compound; space group; functional; bulk modulus B0 [GPa]
Ti3Si; Pm-3m; r²SCAN; 137
hexagonal AlBeLa3O7; P63, hexagonal; r²SCAN+U; 137
orthorhombic MoNbBC; Cmcm, orthorhombic; r²SCAN; 311
orthorhombic Ag2CaSiSe4; I222, orthorhombic; r²SCAN+rVV10; 44